DFT results

compound & symmetry & case & functional & ionization potential (IP) [eV] \\
\hline
AuHS & Aem2, #39 & two-dimensional crystal, 1 ML & DFT (r2SCAN) & 4.97 \\